Y3Ru in Cmcm / r²SCAN / wavelength (dip in reflectance) 560 nm / reflectance (dip in reflectance) 51 %
tetragonal InSn2Se3 in I4/mmm / r2SCAN+rVV10 / interband ε2 (0.5 eV) 6.2 / interband ε2 (0.75 eV) 13 / interband ε2 (1 eV) 28 / interband ε2 (1.25 eV) 24 / interband ε2 (1.5 eV) 24 / interband ε2 (2 eV) 26
AgF in Pmmn / HSE / calculated band gap 1.02 eV; vs expt.: AgF (rocksalt, Fm-3m): band gap = 2.8 eV (indirect)
tetragonal MgIn8 in I4/mmm / r²SCAN / mean Bader charge (Mg) 1.39 e / mean Bader charge (In) -0.17 e
cubic Mg3Ir2Al in Fd-3m / r²SCAN / nearest neighbours (Ir–Al) 2.57 Å / nearest neighbours (Mg–Ir) 2.73 Å
trigonal Cs3AcU2S9 in P-3m1 / r2SCAN+rVV10 / mean Bader charge (Cs) 0.83 e / mean Bader charge (Ac) 2.07 e / mean Bader charge (U) 2.19 e / mean Bader charge (S) -0.99 e
trigonal CsDy(SeO4)2 in P-3 / r²SCAN / nearest neighbours (Se–O) 1.62 Å / nearest neighbours (Dy–O) 2.24 Å / nearest neighbours (Cs–O) 3.28 Å
Sr2Ni(BO3)2 in C2/m / r2SCAN+U / mean Bader charge (Sr) 1.64 e / mean Bader charge (Ni) 1.39 e / mean Bader charge (B) 2.39 e / mean Bader charge (O) -1.57 e
monoclinic Ba4CePd3O12 in C2/m / HSE / calculated band gap 3.42 eV
monoclinic Ba2Bi2CuMgF14 in C2/c / r2SCAN+U / calculated band gap 3.08 eV
monoclinic Li2CrCl4 in C2/m / r2SCAN+U / energy above hull 7 meV/atom / density 2.49 g/cm³
SrMgZn2O4 in I-42m / r²SCAN / shear modulus 39.1 GPa / Young's modulus 104 GPa / Poisson ratio 0.33 / density 5.02 g/cm³ / hydrostatic bulk modulus 79.9 GPa / universal anisotropy index 2.4